First-principles data

crystal & space group & functional & result \\
\hline
rhombohedral HfCuNS & R3̄m & PET-OMat-S (machine-learned potential) & lowest zone-center optical phonon frequency (negative if imaginary) 71.79 cm^-1 \\
monoclinic In₅ZnPd₆ & C2/m & MACE-MPA-0 (machine-learned potential) & bulk modulus B0 109 GPa \\